First-principles data

bulk solid ZnCl2 (framework structure, space group I-42d, 2 formula units per primitive cell) was studied in rev-vdW-DF2 (remark: this method missed its lab check on differences between like compounds; melting and decomposition are ignored; this functional's sublimation energies depend on the pseudopotentials), where its log10 of the vapor pressure in Pa (25 °C) equals -8.7, its log10 of the vapor pressure in Pa (250 °C) equals 0.8, its log10 of the vapor pressure in Pa (300 °C) equals 1.9, its log10 of the vapor pressure in Pa (350 °C) equals 2.8 and its sublimation temperature at a vapor pressure of 1 Torr equals 584 K.
Within rev-vdW-DF2, solid Zn4(dmae)4(Me)4 (2 formula units per primitive cell of the P42/n molecular crystal) (remark: this method missed its lab check on differences between like compounds; melting and decomposition are ignored; this method overstates metal-organics' vapor pressures, on average over tenfold; this functional's sublimation energies depend on the pseudopotentials) is found to have a log10 of the vapor pressure in Pa (25 °C) of -5.3, a log10 of the vapor pressure in Pa (150 °C) of 0.9, a log10 of the vapor pressure in Pa (200 °C) of 2.4, a log10 of the vapor pressure in Pa (250 °C) of 3.6 and a sublimation temperature at a vapor pressure of 1 Torr of 463 K.
solid C13H36Si4 (SMILES C[Si](C)(C)C([Si](C)(C)C)([Si](C)(C)C)[Si](C)(C)C) (crystalline molecular solid of P213 symmetry, 4 formula units per primitive unit cell) was studied in r²SCAN+rVV10//rev-vdW-DF2 (remark: the same calculation in rev-vdW-DF2 missed its lab check on differences between like compounds; melting and decomposition are ignored), where its log10 of the vapor pressure in Pa (25 °C) equals -2.6, its log10 of the vapor pressure in Pa (75 °C) equals 0.0, its log10 of the vapor pressure in Pa (125 °C) equals 1.9, its log10 of the vapor pressure in Pa (175 °C) equals 3.4 and its sublimation temperature at a vapor pressure of 1 Torr equals 404 K.
bulk solid HgI2 (molecular crystal, space group Cmc21, 2 formula units per primitive cell) was studied in rev-vdW-DF2 (remark: this method missed its lab check on differences between like compounds; melting and decomposition are ignored; this functional's sublimation energies depend on the pseudopotentials), where its log10 of the vapor pressure in Pa (25 °C) equals -1.9, its log10 of the vapor pressure in Pa (100 °C) equals 1.0, its log10 of the vapor pressure in Pa (150 °C) equals 2.4, its log10 of the vapor pressure in Pa (200 °C) equals 3.5 and its sublimation temperature at a vapor pressure of 1 Torr equals 412 K.
Within r²SCAN-D4//rev-vdW-DF2, solid Al2(NEt2)2H4 (2 formula units per primitive cell of the P21/c molecular crystal) (remark: the same calculation in rev-vdW-DF2 missed its lab check on differences between like compounds; melting and decomposition are ignored; this method overstates metal-organics' vapor pressures, on average over tenfold; a very soft mode may overstate the entropy and pressure) is found to have a log10 of the vapor pressure in Pa (25 °C) of 1.7, a log10 of the vapor pressure in Pa (50 °C) of 2.7, a log10 of the vapor pressure in Pa (100 °C) of 4.4, a log10 of the vapor pressure in Pa (150 °C) of 5.7 and a sublimation temperature at a vapor pressure of 1 Torr of 308 K.
Within r²SCAN-D4//rev-vdW-DF2, solid Ti2(C6H18N4Si)2(NMe2)4 (C6H18N4Si has SMILES CN(C)[Si]([N-2])(N(C)C)N(C)C) (crystalline molecular solid, P-1 symmetry, primitive-cell Z = 1) (remark: the same calculation in rev-vdW-DF2 missed its lab check on differences between like compounds; melting and decomposition are ignored; this method overstates metal-organics' vapor pressures, on average over tenfold) is found to have a log10 of the vapor pressure in Pa (25 °C) of -5.5, a log10 of the vapor pressure in Pa (150 °C) of 2.0, a log10 of the vapor pressure in Pa (200 °C) of 3.9, a log10 of the vapor pressure in Pa (250 °C) of 5.4 and a sublimation temperature at a vapor pressure of 1 Torr of 426 K.
Within r²SCAN+rVV10//rev-vdW-DF2, solid C12H28O4Si (SMILES CC(C)O[Si](OC(C)C)(OC(C)C)OC(C)C) (2 formula units per primitive cell of the I41/a molecular crystal) (remark: the same calculation in rev-vdW-DF2 missed its lab check on differences between like compounds; melting and decomposition are ignored) is found to have a log10 of the vapor pressure in Pa (0 °C) of -1.2, a log10 of the vapor pressure in Pa (25 °C) of 0.5, a log10 of the vapor pressure in Pa (50 °C) of 1.9, a log10 of the vapor pressure in Pa (100 °C) of 4.2 and a sublimation temperature at a vapor pressure of 1 Torr of 327 K.
solid Ir(C5H7O2)3 (hypothetical molecular crystal isostructural with its chromium counterpart, space group P21/c, 4 formula units per primitive cell) was studied in r²SCAN-D4//rev-vdW-DF2 (remark: the same calculation in rev-vdW-DF2 missed its lab check on differences between like compounds; melting and decomposition are ignored; this method overstates metal-organics' vapor pressures, on average over tenfold), where its log10 of the vapor pressure in Pa (25 °C) equals -4.1, its log10 of the vapor pressure in Pa (125 °C) equals 1.6, its log10 of the vapor pressure in Pa (175 °C) equals 3.5, its log10 of the vapor pressure in Pa (225 °C) equals 5.0 and its sublimation temperature at a vapor pressure of 1 Torr equals 410 K.
bulk solid Mo(C6H6)(CO)3 (2 formula units per primitive cell of the P21/m molecular crystal) was studied in r²SCAN-D4//rev-vdW-DF2 (remark: the same calculation in rev-vdW-DF2 missed its lab check on differences between like compounds; melting and decomposition are ignored; this method overstates metal-organics' vapor pressures, on average over tenfold; a very soft mode may overstate the entropy and pressure), where its log10 of the vapor pressure in Pa (25 °C) equals -2.2, its log10 of the vapor pressure in Pa (75 °C) equals 0.3, its log10 of the vapor pressure in Pa (125 °C) equals 2.2, its log10 of the vapor pressure in Pa (175 °C) equals 3.6 and its sublimation temperature at a vapor pressure of 1 Torr equals 396 K.
solid Ni(C10H20N3S2)2 (C10H20N3S2 has SMILES CCN(CC)C(=S)N=C([S-])N(CC)CC) (2 formula units per primitive cell of the P-1 molecular crystal) was studied in rev-vdW-DF2 (remark: this method missed its lab check on differences between like compounds; melting and decomposition are ignored; this method overstates metal-organics' vapor pressures, on average over tenfold; a very soft mode may overstate the entropy and pressure; this functional's sublimation energies depend on the pseudopotentials), where its log10 of the vapor pressure in Pa (25 °C) equals -16.8, its log10 of the vapor pressure in Pa (275 °C) equals 0.5, its log10 of the vapor pressure in Pa (325 °C) equals 2.2, its log10 of the vapor pressure in Pa (375 °C) equals 3.6 and its sublimation temperature at a vapor pressure of 1 Torr equals 596 K.
solid Zn2(S2CNEt2)4 (2 formula units per primitive cell of the P21/c molecular crystal) was studied in PBE0-D4//rev-vdW-DF2 (remark: the same calculation in rev-vdW-DF2 missed its lab check on differences between like compounds; melting and decomposition are ignored; this method overstates metal-organics' vapor pressures, on average over tenfold), where its log10 of the vapor pressure in Pa (25 °C) equals -6.7, its log10 of the vapor pressure in Pa (175 °C) equals 1.7, its log10 of the vapor pressure in Pa (225 °C) equals 3.3, its log10 of the vapor pressure in Pa (275 °C) equals 4.6 and its sublimation temperature at a vapor pressure of 1 Torr equals 461 K.
solid Al2(dmae)2(Me)4 (molecular crystal, space group Pccn, 4 formula units per primitive cell, hypothetical packing copied from the In analogue) was studied in r²SCAN-D4//rev-vdW-DF2 (remark: the same calculation in rev-vdW-DF2 missed its lab check on differences between like compounds; melting and decomposition are ignored; this method overstates metal-organics' vapor pressures, on average over tenfold), where its log10 of the vapor pressure in Pa (25 °C) equals -1.4, its log10 of the vapor pressure in Pa (75 °C) equals 1.3, its log10 of the vapor pressure in Pa (125 °C) equals 3.3, its log10 of the vapor pressure in Pa (175 °C) equals 4.8 and its sublimation temperature at a vapor pressure of 1 Torr equals 367 K.